{"formula": "ZnBe4S5", "sg": "Imm2", "case": "temperature: 300, bands: hse06, carriers: holes, doping: 19", "xc": "AMSET (r2SCAN's bands fitted to HSE06's, with spin-orbit coupling)", "peak thermoelectric power factor (PF) for holes calculated with AMSET at 300 K [μW/(cm K²)]": 11.0, "maximum p-type thermoelectric figure of merit at 300 K (assumed κL)": 0.28}